Pd3Na (space group I4/mmm)
functional: GGA-PBE
density of states within about 0.2 eV of the Fermi level: 1.139 states/eV per atom
mean Fermi velocity: 2.184 10⁵ m/s

FeCrB4 (space group P-6m2)
functional: TPSS
density of states within about 0.2 eV of the Fermi level: 0.469 states/eV per atom

TiGeSi (space group C2/c), +2% [001] uniaxial strain, lateral dimensions fixed
functional: GGA-PBE
density of states within about 0.2 eV of the Fermi level: 0.393 states/eV per atom
energy relative to the unstrained cell: 5.529 meV/atom
uniaxial stress, positive in tension: 5.831 GPa

gamma′-NiFe3N
functional: revPBE
density of states within about 0.2 eV of the Fermi level: 0.897 states/eV per atom
spin polarisation near the Fermi level: -70.26 %
largest spin moment on one atom: 2.498 μB

ordered Hf0.5Zr0.5C (space group R-3m), +2.4% biaxial (11-20) strain at constant perpendicular cell length
functional: WC
density of states within about 0.2 eV of the Fermi level: 0.152 states/eV per atom
mean Fermi velocity: 5.947 10⁵ m/s

ordered Ta0.2Nb0.8C (space group R-3m), using the TaNb4N5 cell parameters
functional: GGA-PBE
density of states within about 0.2 eV of the Fermi level: 0.369 states/eV per atom

Ni3IrGe2Si2 (space group Pm), +3% biaxial (001) strain at constant perpendicular cell length
functional: GGA-PBEsol
density of states within about 0.2 eV of the Fermi level: 0.315 states/eV per atom
energy relative to the unstrained cell: 27.27 meV/atom
mean in-plane stress, positive in tension: 10.62 GPa

MoHfN2 (space group P-3m1), +1.6% biaxial (11-20) strain at constant perpendicular cell length
functional: GGA-PBE
density of states within about 0.2 eV of the Fermi level: 0.292 states/eV per atom
mean Fermi velocity: 3.575 10⁵ m/s
energy relative to the unstrained cell: 12.46 meV/atom
mean in-plane stress, positive in tension: 11.15 GPa

γ-MoC (space group P-6m2)
functional: DFT-LDA
density of states within about 0.2 eV of the Fermi level: 0.214 states/eV per atom
mean Fermi velocity: 5.609 10⁵ m/s

ordered Mg0.25Zn0.75S (space group Pm-3m)
functional: DFT-LDA
remark: doubtful
density of states within about 0.2 eV of the Fermi level: 0.114 states/eV per atom

WLiKCl6 (space group F-43m)
functional: GGA-PBE
density of states within about 0.2 eV of the Fermi level: 0.989 states/eV per atom

ordered MoGe0.5Si1.5 (space group Amm2)
functional: DFT-LDA
density of states within about 0.2 eV of the Fermi level: 0.098 states/eV per atom